Within r²SCAN, AsAuSn₂ in No. 166 is found to have a σ_abs/V for a small spherical nanoparticle in water at λ = 400–700 nm of 7.5 μm²/μm³ and a σ_abs/V for a small spherical nanoparticle in water at λ = 700–1350 nm of 2.1 μm²/μm³.